{"compound": "Pt4Ni3PdSi8", "space_group": "Pm, no. 6", "method": "PET-OMat-S (machine-learned potential)", "bulk modulus B [GPa]": 166}
{"compound": "ordered Mg0.25Hg0.5Zn0.25S", "space_group": "Pmm2, no. 25", "method": "MACE-MPA-0+D3(BJ) (machine-learned potential)", "bulk modulus B [GPa]": 61}
{"compound": "rocksalt PbSe", "method": "rev-vdW-DF2", "bulk modulus B [GPa]": 50, "expt.": "bulk modulus 50 GPa"}
{"compound": "RuCoSi2Sb2", "space_group": "R3m, no. 160", "method": "SevenNet-l3i5 (machine-learned potential)", "bulk modulus B [GPa]": 133}
{"compound": "MnFeGe2", "space_group": "P21, no. 4", "method": "SevenNet-l3i5 (machine-learned potential)", "bulk modulus B [GPa]": 154}
{"compound": "In2GaSb3", "space_group": "Imm2, no. 44", "method": "GGA-PBEsol", "bulk modulus B [GPa]": 47}
{"compound": "zincblende InN", "method": "AM05", "bulk modulus B [GPa]": 133, "expt.": "InN (wurtzite, P63mc): bulk modulus 139 GPa (X-ray)"}
{"compound": "HfTi2N3", "space_group": "P-3m1", "method": "PET-MAD-S 1.6 (machine-learned potential)", "bulk modulus B [GPa]": 236}
{"compound": "ordered Sn0.5Ge2Si0.5N4", "space_group": "C2/m, no. 12", "method": "MACE-MPA-0 (machine-learned potential)", "bulk modulus B [GPa]": 196}
{"compound": "ordered MgSi0.5Ge0.5N2", "space_group": "Pc, no. 7", "method": "SevenNet-l3i5+D3(BJ) (machine-learned potential)", "bulk modulus B [GPa]": 165}
{"compound": "Zn3SSeTe", "space_group": "Cm, no. 8", "method": "Stillinger-Weber (force field)", "bulk modulus B [GPa]": 82}
{"compound": "Bi2Sb2Te5Se", "space_group": "Pm", "method": "PET-OMAD-S+D3(BJ) (machine-learned potential)", "bulk modulus B [GPa]": 46}